Simulation summary

At the Boltzmann equation in PET-OMat, on a structure that the potential relaxed and DFT didn't level, HoNb3O6 in Cm (temperature: 300) shows an off-diagonal share of the lattice thermal conductivity at 300 K in an MLIP-based BTE calculation of 0.84 %, a fractional four-phonon scattering rate Γ_4/Γ_tot of heat-carrying phonons at 300 K from the Boltzmann transport equation (BTE) using an ML interatomic potential of 3.1 %, a phonon mean free path at 50% cumulative lattice thermal conductivity at 300 K (BTE, machine-learning potential) of 34.6 nm, a κ_ph(300 K) along a from Boltzmann transport with a machine-learned force field of 29.66 W/(m·K), a lattice thermal conductivity κ_b at 300 K from BTE calculations with an ML potential of 28.44 W/(m·K) and a c-axis κ_lat at 300 K from Boltzmann transport with a machine-learned force field of 11.66 W/(m·K).